Calculated properties

compound; symmetry; functional; remark; r2SCAN electron-phonon coupling constant λ at a doping of 0.1 holes per atom; logarithmic average phonon frequency ω_log at 0.1 holes per atom in r2SCAN [meV]; anisotropic T_c at a doping of 0.1 holes per atom (r2SCAN) [K]; r2SCAN T_c for p-type doping of 0.1 holes per atom [K]
ordered ZnTe0.75Se0.25; P-43m; r²SCAN; -; 0.28; 9.6; 0.0; 0.0
In2GeSe; I-42d; r²SCAN; -; 0.88; 7.9; 5.0; 4.8
BeAsP; P41212; r²SCAN; the doped crystal may be unstable; 1.18; 17.9; 21.8; 20.0
HgInPSe; R3m; r²SCAN; -; 0.22; 8.6; 0.0; 0.0
orthorhombic BeSiN2; -; r²SCAN; -; 0.60; 51.2; 13.2; 12.7
BiSbTe3; P2/m; r²SCAN; -; 0.68; 6.4; 2.4; 2.2
MgZnSi2P4; C2; r²SCAN; -; 0.65; 19.7; 6.6; 5.8
Li2BiSbSe4; Imma; r²SCAN; -; 2.07; 7.1; 14.4; 14.2